First-principles data

CdGaAsS [R3m] | r2SCAN meta-GGA | wavenumber of the lowest-lying optical phonon at the Brillouin zone centre (negative if imaginary): 52.03 1/cm | lattice thermal conductivity (κxx + κyy + κzz)/3 at 300 K: 13.81 W/(m K) | phonon thermal conductivity perpendicular to the c-axis at 300 K: 14.70 W/(m K) | average lattice thermal conductivity of the isotopically pure crystal at 300 K: 14.28 W/(m K)
calcium trisulfide [No. 41], (001) in-plane biaxial strain of -1.5% | DFT (PBEsol) (remark: doubtful: two programs disagree under PBEsol) | wavenumber of the lowest-lying optical phonon at the Brillouin zone centre (negative if imaginary): 16.13 1/cm